DFT (LDA) run on orthorhombic ZrZnPbAl (space group Pmmm, no. 47) (remark: doubtful) finished: mean Fermi velocity = 5.883 10⁵ m/s
rMS-RPBEl run on Sr2PtHg (space group R3m) (remark: doubtful) finished: mean Fermi velocity = 5.120 10⁵ m/s
DFT (PBEsol) run on AuAg (space group P21/m), on the lattice of AuIn (remark: doubtful) finished: mean Fermi velocity = 10.03 10⁵ m/s
SCAN run on beta-PdCu finished: mean Fermi velocity = 3.166 10⁵ m/s
LDA+SOC run on CuInSb (space group I4mm), on the lattice of AgInSb (remark: doubtful) finished: mean Fermi velocity = 7.973 10⁵ m/s
rMS-RPBEl run on rhombohedral Sr2PtZn (space group R3m, no. 160) (remark: doubtful) finished: mean Fermi velocity = 4.580 10⁵ m/s
DFT (r2SCAN) run on orthorhombic WTa (space group Cmme, no. 67), same cell size and shape as WMo (remark: doubtful) finished: mean Fermi velocity = 6.238 10⁵ m/s
DFT (LDA) run on InBi (space group P4/mmm) (remark: doubtful) finished: mean Fermi velocity = 8.311 10⁵ m/s
DFT (PBEsol) run on ZnRhTe (space group F-43m), +2.4% biaxial strain in the (110) plane finished: mean Fermi velocity = 6.093 10⁵ m/s, energy relative to the unstrained cell = 6.388 meV/atom, mean in-plane stress, positive in tension = 2.008 GPa
r²SCAN-L run on L12 PtCu3, under uniaxial strain of -1.5% in the [110] direction (remark: doubtful) finished: mean Fermi velocity = 5.496 10⁵ m/s
WC run on ZrTe (space group P-6m2) (remark: doubtful) finished: mean Fermi velocity = 2.648 10⁵ m/s
PBEsol+D3 run on orthorhombic CdGa3 (space group Cmmm, no. 65) (remark: doubtful) finished: mean Fermi velocity = 11.67 10⁵ m/s
DFT (PBEsol) run on rhombohedral BaZrN2 (space group R-3m, no. 166), biaxially strained by +0.8% in the (10-10) plane finished: mean Fermi velocity = 3.006 10⁵ m/s, energy relative to the unstrained cell = 1.823 meV/atom, mean in-plane stress, positive in tension = 2.648 GPa
optPBE-vdW run on orthorhombic Bi (bismuth) (space group Pnma, no. 62), at a pressure of 4 GPa finished: mean Fermi velocity = 6.188 10⁵ m/s
DFT (PBEsol) run on HfNb2In (space group P4/mmm) (remark: doubtful) finished: mean Fermi velocity = 2.802 10⁵ m/s
AM05 run on rhombohedral BaLa2Ir (space group R-3m, no. 166), biaxially strained by +0.5% in the (0001) plane (remark: doubtful) finished: mean Fermi velocity = 2.922 10⁵ m/s
DFT (LDA) run on hexagonal CrAl2 (space group P6/mmm, no. 191) (remark: doubtful) finished: mean Fermi velocity = 2.314 10⁵ m/s
MS0 run on cubic LaYAl2 (space group Fm-3m, no. 225) (remark: doubtful) finished: mean Fermi velocity = 5.779 10⁵ m/s
DFT (r2SCAN) run on hexagonal PdS (palladium sulfide) (space group P6_3/mmc, no. 194) (remark: doubtful) finished: mean Fermi velocity = 3.662 10⁵ m/s
DFT (PBEsol) run on hexagonal HgTe (mercury telluride) (space group P6_3/mmc, no. 194), at a pressure of 0.5 GPa (remark: doubtful) finished: mean Fermi velocity = 3.497 10⁵ m/s
hybrid DFT (HSE06) run on gamma-CuTi-type TiAg (remark: doubtful) finished: mean Fermi velocity = 7.239 10⁵ m/s
DFT (r2SCAN) run on tetragonal CdSc2Zr (space group P4/mmm, no. 123) (remark: doubtful) finished: mean Fermi velocity = 2.471 10⁵ m/s
DFT (PBEsol) run on orthorhombic V2Cu (space group Fmmm, no. 69), biaxially strained by +2.4% in the (001) plane finished: mean Fermi velocity = 3.197 10⁵ m/s, energy relative to the unstrained cell = 10.86 meV/atom, mean in-plane stress, positive in tension = 5.718 GPa
WC run on hexagonal BaGe2 (barium digermanide) (space group P6/mmm, no. 191) (remark: doubtful) finished: mean Fermi velocity = 5.214 10⁵ m/s
TPSS run on hexagonal InAs (indium arsenide) (space group P-6m2, no. 187) (remark: doubtful) finished: mean Fermi velocity = 9.451 10⁵ m/s
WC run on tetragonal HfZr2Cu (space group P4/mmm, no. 123) (remark: doubtful) finished: mean Fermi velocity = 2.933 10⁵ m/s
WC run on cubic LiAg3 (space group Pm-3m, no. 221) finished: mean Fermi velocity = 9.766 10⁵ m/s
DFT (r2SCAN) run on tetragonal ZrPdHg2 (space group P4/mmm, no. 123) (remark: doubtful) finished: mean Fermi velocity = 4.149 10⁵ m/s
hybrid DFT (HSE06) run on rhombohedral CaZrPI (space group R3m, no. 160) finished: mean Fermi velocity = 1.818 10⁵ m/s
DFT (PBEsol) run on RuPd3 (space group Pm-3m), on the lattice of FePd3 (remark: doubtful) finished: mean Fermi velocity = 3.379 10⁵ m/s
DFT (PBEsol) run on hexagonal NbAu2 (space group P6/mmm, no. 191), biaxially strained by -4.5% in the (11-20) plane (remark: doubtful) finished: mean Fermi velocity = 5.653 10⁵ m/s
WC run on cubic YbPt (space group Pm-3m, no. 221) finished: mean Fermi velocity = 0.358 10⁵ m/s